When neutral antisite Os on the Hf sublattice in HfOsP (space group #157) (periodic cell with 27 atoms) is calculated with DFT-r2SCAN, the density of states within about 0.4 eV of the Fermi level is 0.378 states/eV per atom.
We ran DFT-r2SCAN on a neutral Ca monovacancy in CaIrPtSi2 (space group #129) (periodic cell with 30 atoms) and found that its density of states within about 0.4 eV of the Fermi level is 0.364 states/eV per atom.
When a neutral Zn monovacancy (12-fold site) in Cu2ScZn10 (space group #2) (periodic cell with 26 atoms) is calculated with DFT-PBEsol, the density of states within about 0.4 eV of the Fermi level is 0.387 states/eV per atom.
We ran DFT-HSE06 on a neutral Ga monovacancy in Au2GaSr5 (space group #69) (periodic cell with 32 atoms) and found that its density of states within about 0.4 eV of the Fermi level is 0.635 states/eV per atom.